Calculated properties

1. Cd$_{2}$ZnTe$_{3}$ [Imm2], [001] axis strained uniaxially by +0.75%: GGA-PBEsol unit-cell parameter a 4.462 Å, unit-cell parameter b 13.42 Å, unit-cell parameter c 6.411 Å, density 5.823 g cm⁻³, average nearest-neighbour interatomic distance 2.691 Å, shortest bond length from Zn to its first coordination sphere 2.628 Å
2. HfTaN$_{2}$ [P-6m2]: GGA-PBE density 14.08 g cm⁻³, average nearest-neighbour interatomic distance 2.250 Å, unit-cell parameter a 3.014 Å, unit-cell parameter c 5.809 Å, mean bond length between the Ta site and its 6 nearest neighbours 2.234 Å
3. CaGa5 [F-43m]: r²SCAN computed band-gap energy 0.0 eV
4. LiCaIn$_{2}$ [F-43m]: DFT-LDA DOS near E$_{F}$ (about ±0.2 eV) 0.556 states/eV per atom, avg. Fermi velocity v$_{F}$ 5.785 10⁵ m/s
5. GeSi$_{7}$C$_{8}$ [P3m1], [0001] axis strained uniaxially by +1%: GFN1-xTB (tight binding) computed band-gap energy 2.5 eV
6. InAlAsP [Pmm2], +2% uniaxial deformation along [100], cell otherwise fixed: LAK computed band-gap energy 1.8 eV
7. SnC$_{2}$Si$_{9}$ [P3], biaxially strained by +2% in the (0001) plane: GGA-PBE V/N 18 Å³/atom
8. In2O [Pn-3m]: MACE-MPA-0 (machine-learned potential) V/N 22 Å³/atom
9. Hf5CN4 [R-3m]: DFT-LDA formation energy from the elements -2.0 eV atom⁻¹
10. K$_{2}$AuInI$_{6}$ [P4/mmm]: GGA-PBE formation energy from the elements -0.8 eV atom⁻¹
11. α-Sn: PBE+SOC DOS near E$_{F}$ (about ±0.2 eV) 0.065 states/eV per atom
12. SnSSe [Cc], [010] axis strained uniaxially by +1.6%: r²SCAN first-shell Se bond distance (max.) 2.542 Å, average Poisson strain -0.371 %
13. Co$_{2}$PtPd [Pmmm], biaxially strained by -0.75% in the (001) plane: GGA-PBEsol DOS near E$_{F}$ (about ±0.2 eV) 1.157 states/eV per atom, avg. Fermi velocity v$_{F}$ 3.125 10⁵ m/s, spin polarisation near the Fermi level -67.56 %, largest local magnetic moment (spin contribution) 1.822 μB, average in-plane stress (tensile positive) -3.529 GPa
14. TiFePt$_{3}$Ni$_{3}$ [P-4m2]: EAM (force field) (remark: without LO-TO splitting) highest Γ-point phonon frequency 275 cm^-1
15. LuScSi$_{2}$Se$_{7}$ [C2], under 8 GPa pressure: PW91 computed band-gap energy 0.9 eV
16. PbSnCO [P3m1]: rev-vdW-DF2 unit-cell parameter a 3.668 Å, unit-cell parameter c 6.599 Å, density 7.645 g cm⁻³, average nearest-neighbour interatomic distance 2.221 Å
17. FeAl [Pm-3m], -2% uniaxial strain along [001]: RPBE net spin moment 0.4 μB per atom
18. Al$_{3}$NPSb [Cm], [100] axis strained uniaxially by +0.5%: DFT-LDA V/N 18 Å³/atom
19. ScAlO$_{3}$ [R32], under 8 GPa pressure: HSE computed smallest valence-to-conduction band gap at the same k-point 6.556 eV
20. Ba$_{2}$LaTaO$_{6}$ [R-3]: GGA-PBEsol formation energy from the elements -3.2 eV atom⁻¹
21. CdZnS$_{2}$ [P3m1]: GGA-PBE formation energy from the elements -0.7 eV atom⁻¹
22. HfNbSi$_{4}$ [F222]: GGA-PBEsol (remark: doubtful: it includes the strain energy of another functional's geometry) formation energy from the elements -0.6 eV atom⁻¹
23. HfSiO$_{4}$ [P-6m2], biaxially strained by -3% in the (0001) plane: HSE06@PBE computed smallest valence-to-conduction band gap at the same k-point 6.173 eV
24. orthorhombic MgSiN$_{2}$: HSE06@PBE computed band-gap energy 5.5 eV [measured: band gap = 5.6 eV (X-ray emission and absorption)]